LaPtPdIn intermetallic [R3m], (11-20) surface, 4.6 Å thick film by PET-OMat-S (machine-learned potential) => surface energy 0.89 J/m2